Computed values

Calculations on a Cs4InI5(100) slab (space group P4) with r²SCAN+rVV10 yield a surface energy per unit area of 0.23 J m-2.
Calculations on Ca3C3Cl2 (space group Cmcm) with r²SCAN yield a ΔHf of -1.25 eV/atom.
Calculations on NaBaPS4 (space group P2_1/m) with diffusion Monte Carlo on cohesion (with LDA's fixed nodes, against r²SCAN+rVV10) yield a cohesive energy correction ΔE_coh from diffusion quantum Monte Carlo of -0.19 eV/atom.
With r²SCAN, we obtain for a Sr2Mg3H10(110) slab (space group C2/m) a surface energy per unit area of 0.64 J m-2.
Calculations on TbMn2Ge2 (space group I4/mmm) with r²SCAN yield a mean atomic volume of 18.1 Å^3/atom.
Calculations on a Ba3Mo2O8(11-1) slab (space group C2/c) with r²SCAN (remark: perhaps lowered by a distortion) yield a surface energy per unit area of 0.50 J m-2.
With derived from G0W0 from HSE06, we obtain for BaHgS2 (space group Pmc21) a G₀W₀ quasiparticle gap opening relative to HSE06 of 0.45 eV.
With PBEsol, we obtain for Fe5Co3 (space group Im-3m) a net magnetic moment μ of 2.28 μB per atom.